We ran r²SCAN+rVV10 on alpha-HIO3 and found that its bulk modulus is 29 GPa.
We ran r²SCAN+rVV10 on Sr4N2Br (space group R-3m) and found that its interband ε2 (3 eV) is 4.0 and its interband ε2 (5 eV) is 2.5.
We ran r2SCAN on ordered CaIn0.75Ga0.25 (space group P4/mmm) and found that its formation energy is -0.55 eV per atom.
When C24H44Cu2O10 (space group P-1) is calculated with r²SCAN+rVV10, the electrons per atom (filled shells, Cu 3d) is 9.3, the band centre from the valence band top (filled shells, Cu 3d) is -1.98 eV, the electrons per atom (filled shells, H 1s) is 0.6, the band centre from the valence band top (filled shells, H 1s) is -4.74 eV, the electrons per atom (filled shells, C 2p) is 2.8 and the band centre from the valence band top (filled shells, C 2p) is -4.91 eV.
We ran r2SCAN on Sr2Au3Ga6 intermetallic (space group P-62m) and found that its interband ε2 (0.5 eV) is 63, its interband ε2 (0.75 eV) is 59, its interband ε2 (1 eV) is 60, its interband ε2 (1.25 eV) is 38, its interband ε2 (1.5 eV) is 22 and its interband ε2 (2 eV) is 17.
When C10H10AuCl5N2 (space group Ibam) is calculated with r²SCAN+rVV10, the nearest neighbours (N–H) is 1.05 Å, the nearest neighbours (H–C) is 1.08 Å, the nearest neighbours (C–C) is 1.38 Å, the nearest neighbours (H–Cl) is 1.95 Å and the nearest neighbours (Au–Cl) is 2.30 Å.
When NbO(N2H6)F5·H2O (space group Pnma) is calculated with r²SCAN+rVV10, the electron mass (along b) is 12 m_e and the electron mass (along a) is 40 m_e.
We ran HSE06 on C10H18O6Zn (space group P2_1/c) and found that its calculated least direct gap is 4.28 eV and its calculated band gap with spin-orbit coupling is 4.18 eV.